{"compound": "the reaction Mo(CH2CHCH2)* + O* → Mo* + CH2CH(CH2)O* on Mo(110)", "method": "RPBE//rev-vdW-DF2", "remark": "only an estimate, as no saddle converged", "ETS − EIS, with the reactants adsorbed separately as the initial state [eV]": 2.03}
{"compound": "surface step CH2C(O)CHCC(C)CC* + O* → CHC(O)CHCC(C)CC* + OH* on the (10-11) face of ruthenium", "method": "rev-vdW-DF2", "remark": "this method missed its lab check", "ETS − EIS, with the reactants adsorbed separately as the initial state [eV]": 1.22}
{"compound": "cyclo[CCCH2CH2CH(O)CHCH2CH2]* + O* → cyclo[CCCH2CH2CCH(O)CH2CH2]* + OH* on Ir(211)", "method": "optB88-vdW//rev-vdW-DF2", "remark": "the same calculation in rev-vdW-DF2 missed its lab check; a lower path, on which other bonds change too, may exist; a much lower path may exist", "ETS − EIS, with the reactants adsorbed separately as the initial state [eV]": 2.39}
{"compound": "Rh(acac)2* + H* → Rh(acac)* + Hacac* on Rh(211)", "system": "Hacac: acetylacetone (enol), acac: acetylacetonate", "method": "optB88-vdW//rev-vdW-DF2", "remark": "the same calculation in rev-vdW-DF2 missed its lab check; only an estimate, as no saddle converged", "ETS − EIS, with the reactants adsorbed separately as the initial state [eV]": 1.71}